a-SiO2-coated a-InGaZnO4, O atom (bonded to 3 Si at 1.74 to 1.77 Å; 4.5 Å from the defect's centre; 5.7 Å into the amorphous SiO2 from the interface) at an O vacancy (charge +2; 3.2 Å into the amorphous SiO2 from the interface) in a stack / PBEsol ΔSCF on HSE06 geometries (remark: atoms' shifts narrowly missed their lab check; one small model of the interface; includes a wider rearrangement of the stack; atoms move off their sites) / final-state (screening) part of the O 1s shift (relative to the same atom without the defect): -0.29 eV
hydroxylated wurtzite ZnO(0001), with 5.6 bridging OH per nm², O atom (in C2H3O2; bonded to C, and to Zn of the surface; one of 2 alike) of the adsorbed product of the step OH* + AcOH → OAc* + H2O, coverage 0.92 per nm² / r²SCAN ΔSCF on r²SCAN+rVV10 geometries (remark: the slab has an unscreened polarization field; the product may have lower forms) / final-state (screening) part of the O 1s shift (relative to the substrate's own line): 1.25 eV